| compound | case | method | remark | result |
|---|---|---|---|---|
| Pt(111) (clean surface) | H2O adsorbed on a full inhibitor layer of (dimethylamino)trimethylsilane (bound by SiMe3(NMe2) → SiC5H14N* + ½ H2; 1.8 per nm²), 1.67 nm² supercell | transition-state theory on optB88-vdW//r2SCAN+rVV10 | r2SCAN+rVV10 missed its lab check on layers' densities and losses | Arrhenius activation energy of molecular desorption (250 °C) 0.27 eV; log10 of the rate constant of molecular desorption in s⁻¹ (150 °C) 11.7; log10 of the rate constant of molecular desorption in s⁻¹ (250 °C) 12.4; log10 of the rate constant of molecular desorption in s⁻¹ (350 °C) 12.8; log10 of the rate constant of molecular desorption in s⁻¹ (450 °C) 13.0 |
| W(110) (clean surface) | tetrakis(dimethylamido)hafnium adsorbed on a full inhibitor layer of trichloro(propyl)silane (bound by Si(nPr)Cl3 → SiC3H7* + 3 Cl*; 1.3 per nm²), less one molecule per cell,, 1.48 nm² supercell | transition-state theory on rev-vdW-DF2//r2SCAN+rVV10 | not checked against measurements; the inhibitors move aside, over an unknown barrier; with estimated vibrations | Arrhenius activation energy of molecular desorption (250 °C) 3.37 eV; log10 of the rate constant of molecular desorption in s⁻¹ (150 °C) -16.5; log10 of the rate constant of molecular desorption in s⁻¹ (250 °C) -8.8; log10 of the rate constant of molecular desorption in s⁻¹ (350 °C) -3.6 |
| bare C54-TiSi$_{2}$(001) slab | MoO2Cl2 adsorbed on a full inhibitor layer of (dimethylamino)trimethylsilane (bound by SiMe3(NMe2) → SiC3H9* + C2H6N*; 1.3 per nm²), 1.57 nm² supercell | transition-state theory on r2SCAN+rVV10 | not checked against measurements; the slab has a lower form; with estimated vibrations | Arrhenius activation energy of molecular desorption (400 °C) 4.83 eV; log10 of the prefactor of molecular desorption in s⁻¹ (400 °C) 19.2; log10 of the rate constant of molecular desorption in s⁻¹ (250 °C) -27.4; log10 of the rate constant of molecular desorption in s⁻¹ (400 °C) -17.0; log10 of the rate constant of molecular desorption in s⁻¹ (550 °C) -10.4 |
| amorphous Al2O3 with 7.2 OH per nm² | SiH4 adsorbed, 1.11 nm² cell | transition-state theory on ωB97M-V//r2SCAN+rVV10 | not checked against measurements; includes a surface proton's move; one patch of a glass that a learned potential made; the slab has a lower form | Arrhenius activation energy of molecular desorption (250 °C) 0.38 eV; log10 of the rate constant of molecular desorption in s⁻¹ (150 °C) 10.1; log10 of the rate constant of molecular desorption in s⁻¹ (250 °C) 11.0; log10 of the rate constant of molecular desorption in s⁻¹ (350 °C) 11.6; log10 of the rate constant of molecular desorption in s⁻¹ (450 °C) 12.0 |
| a-SiO$_{2}$ slab with 4.1 surface OH per nm² | tetraisopropoxohafnium adsorbed on a full inhibitor layer of bis(dimethylamino)dimethylsilane (bound by SiMe2(NMe2)2 + H* → SiC4H12N* + C2H7N; 2.1 per nm²), less one molecule per cell,, 1.45 nm² supercell | transition-state theory on ωB97M-V//r2SCAN+rVV10 | not checked against measurements; crowded by its periodic images; one patch of a glass that a learned potential made; the reference layer relaxed to a lower form; the slab has a lower form; with estimated vibrations | Arrhenius activation energy of molecular desorption (250 °C) 1.21 eV; log10 of the rate constant of molecular desorption in s⁻¹ (150 °C) 5.5; log10 of the rate constant of molecular desorption in s⁻¹ (250 °C) 8.2; log10 of the rate constant of molecular desorption in s⁻¹ (350 °C) 10.1 |
| amorphous Si$_{3}$N$_{4}$ with surface densities of 4.3 NH$_{2}$ and 4.3 NH per nm² | Mo(CO)6 adsorbed on a full inhibitor layer of butylamine (bound by BuNH2 → C4H11N*; 1.7 per nm²), less one molecule per cell,, 1.16 nm² supercell | transition-state theory on ωB97M-V//r2SCAN+rVV10 | not checked against measurements; one patch of a glass that a learned potential made; the slab has a lower form; with estimated vibrations | Arrhenius activation energy of molecular desorption (250 °C) 0.56 eV; log10 of the rate constant of molecular desorption in s⁻¹ (150 °C) 9.7; log10 of the rate constant of molecular desorption in s⁻¹ (250 °C) 11.0; log10 of the rate constant of molecular desorption in s⁻¹ (350 °C) 11.9 |
| bare Cu(111) | bis(ethylcyclopentadienyl)ruthenium adsorbed on a full inhibitor layer of pyrrole (bound by pyrrole → C4H4N* + ½ H2; 4.0 per nm²), 1.48 nm² cell | transition-state theory on optB88-vdW//r2SCAN+rVV10 | not checked against measurements; with estimated vibrations | Arrhenius activation energy of molecular desorption (250 °C) 1.13 eV; log10 of the rate constant of molecular desorption in s⁻¹ (150 °C) 4.7; log10 of the rate constant of molecular desorption in s⁻¹ (250 °C) 7.3; log10 of the rate constant of molecular desorption in s⁻¹ (350 °C) 9.1 |
| TiN(111), with a full layer of O in the places of the next N, and H on one O in three, carrying the product of O-H* + RuO4 → O* and (RuO4·H)* | H2 adsorbed, 0.93 nm² supercell | transition-state theory on rev-vdW-DF2//r2SCAN+rVV10 | not checked against measurements; a structure isn't fully relaxed; includes a rearrangement of the surface; the adsorbed molecule has a nearly broken bond; the reference surface relaxed to a lower form | Arrhenius activation energy of molecular desorption (250 °C) 0.88 eV; log10 of the rate constant of molecular desorption in s⁻¹ (150 °C) 5.2; log10 of the rate constant of molecular desorption in s⁻¹ (250 °C) 7.2; log10 of the rate constant of molecular desorption in s⁻¹ (350 °C) 8.6; log10 of the rate constant of molecular desorption in s⁻¹ (450 °C) 9.6 |
| a-HfO$_{2}$ slab with 6.7 surface OH per nm² | H2 adsorbed on a full inhibitor layer of acetic acid (bound by AcOH + OH* → C2H3O2* + H2O; 6.7 per nm²), 1.19 nm² supercell | transition-state theory on rev-vdW-DF2//r2SCAN+rVV10 | r2SCAN+rVV10 missed its lab check on layers' densities and losses; one patch of a glass that a learned potential made | Arrhenius activation energy of molecular desorption (250 °C) 0.01 eV; log10 of the rate constant of molecular desorption in s⁻¹ (150 °C) 12.4; log10 of the rate constant of molecular desorption in s⁻¹ (250 °C) 12.4; log10 of the rate constant of molecular desorption in s⁻¹ (350 °C) 12.4; log10 of the rate constant of molecular desorption in s⁻¹ (450 °C) 12.4 |
| bare Ru(0001) | tricarbonyl(1,3-cyclohexadiene)ruthenium adsorbed on a full inhibitor layer of (dimethylamino)trimethylsilane (bound by SiMe3(NMe2) → SiC5H14N* + ½ H2; 1.9 per nm²), less one molecule per cell,, 1.57 nm² cell | transition-state theory on r2SCAN+rVV10 | not checked against measurements; the inhibitors move aside, over an unknown barrier; with estimated vibrations | Arrhenius activation energy of molecular desorption (250 °C) 4.05 eV; log10 of the prefactor of molecular desorption in s⁻¹ (250 °C) 20.9; log10 of the rate constant of molecular desorption in s⁻¹ (150 °C) -27.3; log10 of the rate constant of molecular desorption in s⁻¹ (250 °C) -18.1; log10 of the rate constant of molecular desorption in s⁻¹ (350 °C) -11.8 |
| wurtzite CoO(0001) with 5.7 bridging OH per nm² (a model of cobalt's native oxide) | tricarbonyl(trimethylenemethane)ruthenium adsorbed, 1.40 nm² cell | transition-state theory on r2SCAN+rVV10 | not checked against measurements | Arrhenius activation energy of molecular desorption (250 °C) 0.57 eV; log10 of the prefactor of molecular desorption in s⁻¹ (250 °C) 17.1; log10 of the rate constant of molecular desorption in s⁻¹ (150 °C) 10.3; log10 of the rate constant of molecular desorption in s⁻¹ (250 °C) 11.6; log10 of the rate constant of molecular desorption in s⁻¹ (350 °C) 12.4; log10 of the rate constant of molecular desorption in s⁻¹ (450 °C) 13.1 |
| Mo(110) (clean surface) | tetrakis(dimethylamido)molybdenum adsorbed on a full inhibitor layer of acetic acid (bound by AcOH → C2H3O* + O* + ½ H2; 3.9 per nm²), 1.54 nm² supercell | transition-state theory on rev-vdW-DF2//r2SCAN+rVV10 | not checked against measurements; the adsorbed precursor is ionized, so this holds only at about one per cell; with estimated vibrations | Arrhenius activation energy of molecular desorption (250 °C) 0.96 eV; log10 of the rate constant of molecular desorption in s⁻¹ (150 °C) 7.2; log10 of the rate constant of molecular desorption in s⁻¹ (250 °C) 9.4; log10 of the rate constant of molecular desorption in s⁻¹ (350 °C) 10.9 |
| Ta(110) (clean surface) | HfCl4 adsorbed, 1.23 nm² supercell | transition-state theory on rev-vdW-DF2//r2SCAN+rVV10 | this method missed its lab check on desorption | Arrhenius activation energy of molecular desorption (250 °C) 2.64 eV; log10 of the rate constant of molecular desorption in s⁻¹ (150 °C) -14.0; log10 of the rate constant of molecular desorption in s⁻¹ (250 °C) -8.0; log10 of the rate constant of molecular desorption in s⁻¹ (350 °C) -3.9; log10 of the rate constant of molecular desorption in s⁻¹ (450 °C) -1.0 |